First-principles data

[derived from G0W0 with the Wannier-Mott model (from r2SCAN)] InCl (Cmcm): calculated optical bandgap mismatch relative to a target of 3.1 eV = 1.04 eV
[derived from G0W0 with the Wannier-Mott model (from r2SCAN)] LiBaP (P-6m2, hexagonal): calculated optical bandgap mismatch relative to a target of 3.1 eV = 1.61 eV
[derived from G0W0 with the Wannier-Mott model (from r2SCAN)] ZnNH (Pmn21, orthorhombic): calculated optical bandgap mismatch relative to a target of 3.1 eV = 0.99 eV
[derived from G0W0 with the Bethe-Salpeter equation (from r2SCAN)] NaSr2ScSe4 (Cmmm, orthorhombic): calculated optical bandgap mismatch relative to a target of 3.1 eV = 0.10 eV
[derived from G0W0 with the Bethe-Salpeter equation (from r2SCAN)] RbLiS (P4/nmm, tetragonal): calculated optical bandgap mismatch relative to a target of 3.1 eV = 1.32 eV
[derived from G0W0 with the Bethe-Salpeter equation (from r2SCAN)] rock-salt SrSe (Fm-3m, cubic): calculated optical bandgap mismatch relative to a target of 3.1 eV = 0.66 eV
[derived from G0W0 with the Wannier-Mott model (from r2SCAN)] SrZn2P2 (P-3m1, trigonal): calculated optical bandgap mismatch relative to a target of 3.1 eV = 1.45 eV
[derived from G0W0 with the Wannier-Mott model (from r2SCAN)] InSnBr3 (Cmcm, orthorhombic): calculated optical bandgap mismatch relative to a target of 3.1 eV = 0.41 eV
[derived from G0W0 with the Bethe-Salpeter equation (from r2SCAN)] Cs2CaH4 (I4/mmm, tetragonal): calculated optical bandgap mismatch relative to a target of 3.1 eV = 1.66 eV
[derived from G0W0 with the Bethe-Salpeter equation (from r2SCAN)] NaSr2YSe4 (Cmmm): calculated optical bandgap mismatch relative to a target of 3.1 eV = 0.42 eV